DFT results

r²SCAN+rVV10 gives the reaction Hf-O + CH3OH → Hf-OCH3 + H-O of one molecule with one Hf-O bond in a-HfSiO4 (at one 2 Å bond picked for a low transition state, with the attacked Hf bonded to 6 O, and the leaving O to 1 Si and 1 Hf at an angle of 164° to the bond, at the transition state) (remark: a learned potential made the glass; other bonds change too) an attacked-Hf Bader charge of 2.67 e, a net Bader charge on the departing O of -1.50 e, a Bader charge of the oxygen from the molecule of -1.24 e and a Bader charge of the transferred hydrogen of 0.63 e.
r²SCAN+rVV10 predicts that the reaction Hf-O + NH3 → Hf-NH2 + H-O of one molecule with one Hf-O bond in a-HfAl2O5 (at a single Hf–O bond (length 1.96 Å) picked for a low-lying product, the Hf attacked having 6 O bonded and the O leaving having 2 Hf, angled 139° to the bond, TS) (remark: a learned potential made the glass; other bonds change too; leaves out any barrier to the bond's final parting) has an attacked-Hf Bader charge of 2.61 e, a net Bader charge on the departing O of -1.41 e, a Bader charge of the nitrogen from the molecule of -1.52 e and a Bader charge of the transferred hydrogen of 0.54 e.